Si2N2O, recoiling O atom, sinoite structure, axes c < b < a, bonded to 2 Si, 200-atom cell at 0 K, kicked along [-0.18 0.26 1], 61° from pointing at a bonded neighbour, on a line that passes 1.3 Å from the N atom 2.5 Å ahead, one trajectory after a recoil of 18.8 eV; DFT (r2SCAN) (remark: not checked against measurements); stored energy E_stored of the displacement damage after structural relaxation 7.46 eV
AlAs [F-43m, #216], Al recoil, bonded to 4 As, 144-atom cell at 0 K, kicked along [-1 0.15 0.55], 46° from pointing at a bonded neighbour, on a line that passes 1.1 Å from the As atom 4.6 Å ahead; r2SCAN molecular dynamics (remark: not checked against measurements); stored energy of the relaxed damage for a recoil energy of 29.7 eV 11.86 eV
MoS2, S recoil, 2H polytype, bonded to 3 Mo, 150-atom cell at 0 K, at r2SCAN+rVV10's lattice, kicked about 3° off [10-10], 65° from pointing at a bonded neighbour, on a line that passes 1.4 Å from the Mo atom 3.7 Å ahead, one trajectory after a recoil of 15.7 eV; DFT (r2SCAN) (remark: not checked against measurements); stored energy E_stored of the displacement damage after structural relaxation 6.01 eV
InP [F-43m], recoiling P atom, bonded to 4 In, 144-atom cell at 0 K, kicked about 3° off [111], 68° from pointing at a bonded neighbour, on a line that passes 2.2 Å from the In atom 4.4 Å ahead, one trajectory after a recoil of 9.09 eV; PBEsol on r2SCAN geometries (remark: not checked against measurements); stored energy E_stored of the displacement damage after structural relaxation 4.60 eV
BN [F-43m], recoiling N atom, bonded to 4 B, 184-atom cell at 0 K, kicked about 3° off [-1-1-1], 3° from pointing at a bonded neighbour, on a line that passes 0.1 Å from the B atom 1.6 Å ahead; r2SCAN molecular dynamics (remark: not checked against measurements; run without spin, though a magnetic state lies lower); stored energy of the relaxed damage for a recoil energy of 97.2 eV 20.23 eV
Se2W, Se recoil, 2H polytype, bonded to 3 W, 150-atom cell at 0 K, at r2SCAN+rVV10's lattice, kicked about 3° off [10-10], 65° from pointing at a bonded neighbour, on a line that passes 1.5 Å from the W atom 3.9 Å ahead, one trajectory after a recoil of 51.4 eV; RPBE on r2SCAN geometries (remark: not checked against measurements); stored energy E_stored of the displacement damage after structural relaxation 7.36 eV
Sb2Te3, Sb recoil, tetradymite structure, bonded to 6 Te, 140-atom cell at 0 K, at r2SCAN+rVV10's lattice, kicked about 3° off [11-20], 43° from pointing at a bonded neighbour, on a line that passes 0.2 Å from the Sb atom 4.3 Å ahead, one trajectory after a recoil of 7.57 eV; DFT (r2SCAN) (remark: not checked against measurements); stored energy E_stored of the displacement damage after structural relaxation 2.30 eV
ordered In0.5Ga0.5As, Ga recoil, CuAu-ordered zinc blende structure, bonded to 4 As, 144-atom cell at 0 K, kicked along [-0.61 -1 0.69], 12° from pointing at a bonded neighbour, on a line that passes 0.5 Å from the As atom 2.4 Å ahead; r2SCAN molecular dynamics (remark: not checked against measurements); stored energy of the relaxed damage for a recoil energy of 15.7 eV 5.38 eV; stored energy of the relaxed damage for a recoil energy of 17.2 eV 5.93 eV
GaN [P63mc, #186], N recoil, wurtzite structure, bonded to 4 Ga, 192-atom cell at 0 K, kicked along [0.19 0.81 -1 0.17], 14° from pointing at a bonded neighbour, on a line that passes 0.5 Å from the Ga atom 1.9 Å ahead, one trajectory after a recoil of 20.6 eV; DFT (r2SCAN) (remark: not checked against measurements); stored energy E_stored of the displacement damage after structural relaxation 6.48 eV
HfO2, O recoil, monoclinic baddeleyite structure, axes a < b < c, β = 99°, bonded to 4 Hf, 192-atom cell at 0 K, kicked about 3° off the line of one of its bonds, away from that neighbour, 43° from pointing at a bonded neighbour, 129° from the c axis, on a line that passes 0.9 Å from the O atom 3.7 Å ahead, one trajectory after a recoil of 35.7 eV; DFT (r2SCAN) (remark: not checked against measurements); stored energy E_stored of the displacement damage after structural relaxation 5.39 eV
AlSb [F-43m, #216], Sb recoil, bonded to 4 Al, 144-atom cell at 0 K, kicked along [0.32 -0.48 1], 26° from pointing at a bonded neighbour, on a line that passes 1.2 Å from the Al atom 2.4 Å ahead, one trajectory after a recoil of 14.3 eV; PBEsol on r2SCAN geometries (remark: not checked against measurements); stored energy E_stored of the displacement damage after structural relaxation 3.81 eV
AlF3, recoiling Al atom, α-AlF3 structure, bonded to 6 F, 176-atom cell at 0 K, kicked about 3° off [10-10], 40° from pointing at a bonded neighbour, on a line that passes 1.1 Å from the F atom 1.4 Å ahead, one trajectory after a recoil of 81 eV; DFT (r2SCAN) (remark: not checked against measurements); stored energy E_stored of the displacement damage after structural relaxation 7.59 eV